Calculated properties

Crystal	Case	Method	Remark	Result
yttrium at the Σ7 (321)[-111] symmetric tilt grain boundary in body-centered cubic molybdenum	one solute atom per 0.93 nm²	r2SCAN meta-GGA	only its sign was checked against measurements	Δ(2γ_int) per solute atom in the Rice-Wang model, solute in the as-cleaved position (negative = embrittling) -0.81 eV; work of separation with solute minus that without, per area (solute not moved to another surface site after cleavage) -0.14 J m⁻²
amorphous Ta2O5 with a surface OH density of 4.7 nm⁻²	etch step *Ta + *OH + HI(g) → *Ta-I + H2O(g) (HI turning OH into H2O), at a site with one Ta that starts bonded to O at 1.86, O at 1.90, O at 1.93, O at 1.97, O at 2.16 and O at 2.17 Å, 1.27 nm² cell	r²SCAN+rVV10	one patch of a glass that a learned potential made; the saddle covers only a later part of the step; the surface is metastable, as it has a lower form	computed band gap of the thin slab at the transition state, including surface states 2.82 eV